Computed values

cubic Ba2FeO6Zr (Fm-3m, No. 225) by r²SCAN+rVV10 -> net magnetic moment 0.40 μB/atom
monoclinic PbSiSnSr2 (Pm, No. 6) by r²SCAN+SOC -> density of states within about 0.2 eV of the Fermi level 0.340 states/eV per atom
tetragonal dilithium oxide (P42/mnm, No. 136), +1.5% uniaxial strain along [100] by GGA-PBEsol -> energy relative to the unstrained cell 0.072 meV/atom, uniaxial stress, positive in tension 0.166 GPa
tetragonal ordered Na2Se0.5S0.5 (P4/mmm, No. 123) by HSE -> calculated band gap 3.24 eV
PdNiO2 (R-3m), +0.5% biaxial strain in the (0001) plane by MACE-MPA-0 (machine-learned potential) -> energy relative to the unstrained cell 0.297 meV/atom, mean in-plane stress, positive in tension 0.839 GPa
rhombohedral CaGaGePd (R3m, No. 160) by HSE -> density of states within about 0.2 eV of the Fermi level 0.373 states/eV per atom, mean Fermi velocity 6.975 10⁵ m/s
hexagonal AuCu6Si (P-6m2, No. 187) by r²SCAN+rVV10 (remark: doubtful: it includes the strain energy of another functional's geometry) -> formation energy -0.03 eV/atom
orthorhombic lithium metatitanate (Imm2, No. 44) by HSE06+BSE -> binding energy of the lowest direct exciton 0.581 eV, energy of the lowest bright exciton 3.681 eV, refractive index at 589 nm with excitons 2.342